Li4CdP2 (R-3m)
functional: DFT-PBE
elastic constant C13: 10.24 GPa
elastic constant C33: 98.50 GPa
elastic constant C44: 6.19 GPa
Poisson's ratio (Hill average): 0.282

HgTeWO6 (P-42_1m)
functional: DFT-PBE
elastic constant C13: 19.22 GPa
elastic constant C33: 39.80 GPa
elastic constant C44: 12.17 GPa

InGaAlP3 (P3m1)
functional: DFT-PBE
elastic constant C13: 36.26 GPa
elastic constant C33: 148.3 GPa
elastic constant C44: 36.70 GPa
Poisson's ratio (Hill average): 0.257
Vickers hardness (empirical estimate): 6.270 GPa
longitudinal speed of sound in a polycrystal: 5.839 km/s

Sc2BiO4Br (P4/mmm)
functional: DFT-PBEsol
elastic constant C13: 61.21 GPa
elastic constant C33: 166.0 GPa
elastic constant C44: 4.73 GPa
Poisson's ratio (Hill average): 0.395

InGaSe2 (P-3m1)
functional: PBE+D3(BJ)
elastic constant C13: 10.96 GPa
elastic constant C33: 36.23 GPa
elastic constant C44: 8.96 GPa
Poisson's ratio (Hill average): 0.261

InAlCTe (R3m)
functional: DFT-PBEsol
elastic constant C13: 23.61 GPa
elastic constant C33: 97.51 GPa
elastic constant C44: 14.86 GPa

ZrMoCN (P3m1)
functional: DFT (LDA)
elastic constant C13: 176.5 GPa
elastic constant C33: 623.1 GPa
elastic constant C44: 147.7 GPa

CsRbI2 (R-3m)
functional: DFT-PBE
elastic constant C13: 7.10 GPa
elastic constant C33: 12.59 GPa
elastic constant C44: 6.80 GPa